DFT results

V6Mn7 [R-3m] by r2SCAN → V/N 12.8 Å³/atom
monoclinic Cu4 La3 Ni2 [No. 12] by r2SCAN (remark: metallic, and in good metals electrons carry most of the heat) → B/G ratio 6.38, speed of longitudinal sound waves 3.59 km s⁻¹, speed of sound (transverse waves) 1.29 km s⁻¹, average sound velocity 1.47 km s⁻¹, Debye temp. 161 K, theoretical minimum κL 0.47 W/(m·K)
tetragonal ordered InSn₀.₅Ge₀.₅Br₃ [No. 99] by r²SCAN with spin–orbit coupling → hole-band spin splitting 6 meV, valence-band spin-splitting strength αv 0.55 eV Å, conduction-band spin splitting Δc 66 meV, CB spin-splitting coefficient α 1.4 eV Å
tetragonal Ag2 La3 Mg5 [No. 127] by r2SCAN → density of electronic states at εF 0.66 per eV per atom
orthorhombic Sb1 Sn3 Te2 [No. 71] by r²SCAN+rVV10 → ħω_p 5.08 eV, √⟨v_F²⟩ 8.87 ×10⁵ m/s, bulk resistivity × electron mean free path 18.6 ×10⁻¹⁶ Ω m², minimum plasma energy ħω_p 4.44 eV, largest principal value of ωp 6.13 eV, resistivity–mean free path product along the best axis 14.1 ×10⁻¹⁶ Ω m²
orthorhombic Ge1 In1 La3 [No. 69] by r2SCAN → ρ_calc 6.64 g/cm3
monoclinic Ca2 O6 Sb1 Tl3 [No. 12] by r2SCAN → convex hull distance ΔE_hull 55 meV/atom, cohesive energy per atom 4.32 eV atom⁻¹, ρ_calc 7.84 g/cm3, formation enthalpy with spin-orbit coupling -1.780 eV atom⁻¹
MnTaTe2 [Cmce] by r²SCAN+rVV10 → number of electrons in occupied 3d states per Mn atom 5.7, DOS-weighted average of E − EF over occupied Mn 3d states -2.81 eV, number of electrons in occupied 5d states per Ta atom 4.2, DOS-weighted average of E − EF over occupied Ta 5d states -2.64 eV, number of electrons in occupied 5s states per Te atom 1.8, DOS-weighted average of E − EF over occupied Te 5s states -11.98 eV
Sr3BiP [P21/c] by r²SCAN+rVV10 → formation energy per atom -1.16 eV atom⁻¹
tetragonal Au1 Ba2 Cu1 N1 [No. 123] by r²SCAN+rVV10 → Im ε_inter at ħω = 0.5 eV 16, Im ε_inter at ħω = 0.75 eV 9.6, Im ε_inter at ħω = 1 eV 13, Im ε_inter at ħω = 1.25 eV 11, Im ε_inter at ħω = 1.5 eV 8.1, Im ε_inter at ħω = 2 eV 4.7
cubic Ca12 Cu6 In1 [No. 204] by r2SCAN → number of electrons in occupied 3d states per Cu atom 9.9, DOS-weighted average of E − EF over occupied Cu 3d states -3.03 eV, number of electrons in occupied 5s states per In atom 1.7, DOS-weighted average of E − EF over occupied In 5s states -4.97 eV, number of electrons in occupied 5p states per In atom 3.8, DOS-weighted average of E − EF over occupied In 5p states -1.01 eV
rhombohedral Hf2 La1 Ni9 [No. 166] by r2SCAN → La 5d projected DOS at the Fermi level (states/eV per La atom) 0.30, La 4f projected DOS at the Fermi level (states/eV per La atom) 0.059, Hf 5d projected DOS at the Fermi level (states/eV per Hf atom) 0.45, Ni 3d projected DOS at the Fermi level (states/eV per Ni atom) 0.73